* ZrHfS4, two-dimensional structure, under an in-plane biaxial strain of +3%: r²SCAN calculated smallest direct gap 1.888 eV
* Sb2SeTe2, two-dimensional structure: PBE calculated smallest direct gap 0.931 eV